Simulation summary

r2SCAN+D3(BJ) gives AgGaP2S6 (space group C2) a ΔE_f of -0.47 eV atom⁻¹.